DFT results

With HSE06+D3(BJ), we obtain for BiGeTe<sub>3</sub> (space group R-3, #148) (cell parameters taken from SiBiTe<sub>3</sub>) a lowest optical phonon at the zone centre (negative if imaginary) of 31.29 cm⁻¹. With GGA-PBEsol, we obtain for Ca<sub>3</sub>O<sub>8</sub>P<sub>2</sub> (space group C2/m, #12) (remark: doubtful: it relaxed to a cell whose proportions differ from the given one's by over 8%) a lowest optical phonon at the zone centre (negative if imaginary) of -67.46 cm⁻¹, a mean electronic relative permittivity of 3.290 and a long-wavelength refractive index (mean over directions) of 1.814. Measurements on Ca3O8P2 (β (whitlockite), R3c) find a refractive index of 1.629 (at 589 nm). With GGA-PBEsol, we obtain for Al<sub>5</sub>As<sub>4</sub>In<sub>2</sub>P<sub>3</sub> (space group R3m, #160) ((0001) plane strained biaxially by +0.5%) a lowest optical phonon at the zone centre (negative if imaginary) of 33.17 cm⁻¹. With GGA-PBEsol, we obtain for CdLiRbS<sub>2</sub> (space group I-4m2, #119) a lowest optical phonon at the zone centre (negative if imaginary) of 52.05 cm⁻¹, a mean electronic relative permittivity of 4.619 and a long-wavelength refractive index (mean over directions) of 2.149. Calculations on CuOSeY (space group P4/nmm, #129) with LDA yield a lowest optical phonon at the zone centre (negative if imaginary) of 63.09 cm⁻¹, a mean electronic relative permittivity of 8.196 and a long-wavelength refractive index (mean over directions) of 2.863. Calculations on CuLaS<sub>2</sub> (space group Pmma, #51) with r²SCAN yield a lowest optical phonon at the zone centre (negative if imaginary) of 29.76 cm⁻¹. With optB88-vdW, we obtain for lead diselenide (PbSe<sub>2</sub>) (space group I4/mcm, #140) (under uniaxial strain of +0.75% in the [100] direction) a lowest optical phonon at the zone centre (negative if imaginary) of -28.43 cm⁻¹. Calculations on Cu<sub>2</sub>GeO<sub>3</sub> (space group Cc, #9) with MACE-MPA-0+D3(BJ) (machine-learned potential) yield a lowest optical phonon at the zone centre (negative if imaginary) of 57.69 cm⁻¹.